Computed values

InBSb2 (P-4m2) by LDA -> K0 68 GPa
rhombohedral tin boride (SnB₃) (R3̄m) by r2SCAN -> K0 134 GPa